First-principles data

Task: estimate the r2SCAN result for ZrV2H4 (space group I41/a, no. 88).
Answer: ρ_calc 5.64 g/cm³, energy relative to competing phases 38 meV per atom, cohesive energy (E_coh) 3.86 eV per atom and N(EF) 0.46 per eV per atom

Q: What does r2SCAN give for ZrTi2O2 (space group Cmmm, no. 65)?
A: The ρ_calc is 5.94 g/cm³, the energy relative to competing phases is 35 meV per atom, the cohesive energy (E_coh) is 6.47 eV per atom and the N(EF) is 0.33 per eV per atom.

Q: What does r2SCAN give for BaMo2N4 (space group I-4, no. 82)?
A: The ρ_calc is 4.59 g/cm³, the energy relative to competing phases is 146 meV per atom, the cohesive energy (E_coh) is 5.27 eV per atom and the N(EF) is 0.50 per eV per atom.

Task: estimate the rev-vdW-DF2 result for antifluorite dirubidium oxide (space group Fm-3m, no. 225).
Answer: ρ_calc 4.03 g/cm³ and energy relative to competing phases -123 meV per atom
When Rb2O (Fm-3m) is measured, the density is 4 g/cm³ (cubic, 298 K).

Task: estimate the r2SCAN+rVV10 result for LuRh (space group Pm-3m, no. 221).
Answer: ρ_calc 12.63 g/cm³, cohesive energy (E_coh) 6.23 eV per atom and N(EF) 0.31 per eV per atom

Task: estimate the r2SCAN+rVV10 result for LiSmSe2 (space group P3m1).
Answer: ρ_calc 5.00 g/cm³ and energy relative to competing phases 30 meV per atom

Task: estimate the PBE result for Y3H4O2 (space group I4/mmm, no. 139).
Answer: ρ_calc 4.33 g/cm³, energy relative to competing phases 66 meV per atom, cohesive energy (E_coh) 4.79 eV per atom and N(EF) 0.30 per eV per atom

Q: What does r2SCAN give for Sc2WO6 (space group P42/mnm, no. 136)?
A: The ρ_calc is 5.82 g/cm³ and the cohesive energy (E_coh) is 6.87 eV per atom.